Computed values

r2SCAN predicts that Mg2NiIn8 (P4/mmm, #123) has a bulk modulus of 52 GPa.
r2SCAN+SOC predicts that NiIrB (Fdd2, #43) has a magnetic anisotropy constant of 0.17 MJ/m³, a magnetic anisotropy energy of 0.035 meV per magnetic atom and a spin magnetisation of 0.13 T.
r2SCAN predicts that LaMnAs2 (I4/mmm, #139) has a states at the Fermi level of 0.68 per eV per atom.
r2SCAN gives Ac2AgIrO8 (P-1) a sizes of spin moments (with spin-orbit coupling, Ir) of 0.47 μB.
r2SCAN gives Sc3RhIn2 (Cmmm, #65) a permittivity at 633 nm (ε1) of 2.1 and a permittivity at 633 nm (ε2) of 16.
r2SCAN gives SrGeN2 (P21/c, #14) a mean Bader charge (Sr) of 1.54 e, a mean Bader charge (Ge) of 1.95 e and a mean Bader charge (N) of -1.75 e.
r2SCAN+rVV10 gives CmAt2 (R3m) an electron density of states mass of 0.77 m_e, an effective density of conduction states at 300 K of 1.7e+19 per cm³, a distance to the next conduction band of its spin of 0.28 eV, a distance to the conduction bottom of the other spin of 0.47 eV, a hole mass of 0.69 m_e and a hole density of states mass of 0.47 m_e.
r2SCAN gives ScCoRhSn (F-43m, #216) an absorption of a small sphere in water (400 to 700 nm) of 14 μm²/μm³ and an absorption of a small sphere in water (700 to 1350 nm) of 5.2 μm²/μm³.
r2SCAN shifted to the HSE06 gap predicts that GdCu(SeO3)2Cl (P-1) has a refractive index at 589 nm (at 29° from b) of 1.82, a refractive index at 589 nm (at 30° from a) of 1.92 and a refractive index at 589 nm (at 34° from c) of 1.98.
r2SCAN+rVV10 gives La4AsNSe2 (P2/m, #10) a formation energy of -1.94 eV per atom.
r2SCAN gives La2CoNiSn4 (Amm2, #38) an elastic constant (C44) of 30.8 GPa, an elastic constant (C55) of 50.0 GPa and an elastic constant (C66) of 44.1 GPa.
r2SCAN predicts that MgHf3Ru2 (P4/mmm) has a mean Bader charge (Mg) of 1.43 e, a mean Bader charge (Hf) of 0.93 e and a mean Bader charge (Ru) of -1.81 e.
r2SCAN predicts that YRh4In3 (P4/mmm, #123) has a formation energy of -0.68 eV per atom.
r2SCAN+U predicts that NaLiUF6 (P42nm, #102) has a volume of 14.2 Å³ per atom.
r2SCAN predicts that GdNi2GeSi (I4mm, #107) has a mean Bader basin volume (Gd) of 16.6 Å³, a mean Bader basin volume (Ni) of 13.8 Å³, a mean Bader basin volume (Ge) of 17.9 Å³ and a mean Bader basin volume (Si) of 15.5 Å³.
r2SCAN predicts that RbK2CmV2O8 (P-3m1) has an electron mass (in the ab plane) of 1.6 m_e and an electron mass (along c) of 4.1 m_e.
r2SCAN gives SrPt4Ga2 (P42/mnm, #136) an absorption of a small sphere in water (400 to 700 nm) of 15 μm²/μm³ and an absorption of a small sphere in water (700 to 1350 nm) of 5.1 μm²/μm³.
r2SCAN gives La2Rh3AuGa4 (P-4m2, #115) a plasma frequency of 4.20 eV, a rms Fermi velocity of 4.06 ×10⁵ m/s, a resistivity times mean free path of 12.1 ×10⁻¹⁶ Ω m², a lowest plasma frequency of 2.83 eV, a highest plasma frequency of 4.74 eV and a resistivity times mean free path along best axis of 9.25 ×10⁻¹⁶ Ω m².
r2SCAN predicts that La2Cu4GaAl3 (P-4m2, #115) has an interband ε2 (3 eV) of 9.0 and an interband ε2 (5 eV) of 8.7.
r2SCAN predicts that HfZr2Ti (I-4m2, #119) has a mean Bader basin volume (Hf) of 26.3 Å³, a mean Bader basin volume (Zr) of 21.7 Å³ and a mean Bader basin volume (Ti) of 16.9 Å³.
r2SCAN gives V3Ni2Rh3 (Pmmm, #47) a states at the Fermi level of 0.75 per eV per atom.
r2SCAN+rVV10 predicts that La4IrTe3 (Cmmm) has a plasma frequency of 2.24 eV, a rms Fermi velocity of 2.83 ×10⁵ m/s, a resistivity times mean free path of 29.0 ×10⁻¹⁶ Ω m², a lowest plasma frequency of 1.90 eV, a highest plasma frequency of 2.61 eV and a resistivity times mean free path along best axis of 21.7 ×10⁻¹⁶ Ω m².
r2SCAN+rVV10 shifted to the HSE06 gap gives C4H10N12O8 (C2/c, #15) a refractive index at 589 nm (at 19° from c) of 1.68, a refractive index at 589 nm (along b) of 1.75 and a refractive index at 589 nm (at 17° from a) of 1.84.
HSE06 predicts that Ca3Pd4Sb2 (C2/m) has a theoretical band gap of 0.00 eV.
r2SCAN predicts that V2WCr (Fm-3m, #225) has a theoretical band gap with spin-orbit coupling of 0.00 eV.
r2SCAN predicts that Y2RhIr (P4/mmm, #123) has a width of hyperbolic range of 0.00 eV and a mean interband ε2 from 800 to 2500 nm of 49.
HSE06 predicts that Na2Ag2USe4 (C2/m, #12) has a theoretical least direct gap of 1.96 eV.
HSE06 gives Ca2Ru3O8 (C2/m, #12) a theoretical band gap of 1.77 eV.
r2SCAN+rVV10 shifted to the HSE06 gap predicts that C11H13BrN2O2S2 (P-1) has a theoretical onset above band gap of 0.03 eV, an onset of direct absorption at 10 per μm of 2.99 eV, a direct absorption at 589 nm of 0.00 per μm and an efficiency of an ideal solar cell 0.5 μm thick by direct absorption of 4.9 %.
r2SCAN shifted to the HSE06 gap predicts that CaBi2O3(TeO3) (R3) has a refractive index at 589 nm (across c) of 2.40 and a refractive index at 589 nm (along c) of 2.26.
r2SCAN predicts that Sr2SnMoO6 (P21/c, #14) has a net magnetic moment of 0.20 μB per atom.
r2SCAN gives FeCo5Zn2B2 (P4/mbm, #127) a net magnetic moment of 0.00 μB per atom.